Q: What does HSE06 hybrid DFT give for Ge on Al's site next to Ge on Al's site in wurtzite AlN [P63mc] (charge -1, spin 1/2, about Cs symmetry, nucleus: Al with 4 N at 1.82 to 1.90 Å, 4.42 Å from the atom with the most spin, mean of 2 alike) (remark: this charge is never the stable one)?
A: The quadrupole coupling eQVzz/h of ²⁷Al is -4.07 MHz, the field-gradient asymmetry η is 0.45, the net spin on the atom (in its Voronoi cell) is 0.001 electrons and the net s spin on the atom (in its PAW sphere) is 0.001 electrons.